Calculated properties

crystal & case & method & remark & nearest-neighbour Ta–Se distance, charge state +4 [Å] & nearest-neighbour Ta–Se distance, charge state +3 [Å] & nearest-neighbour Ta–Se distance, charge state +2 [Å] \\
\hline
cadmoselite (CdSe) & interstitial Ta atom & r2SCAN+rVV10 & this charge state isn't settled & 2.42 & 2.72 & 2.82 \\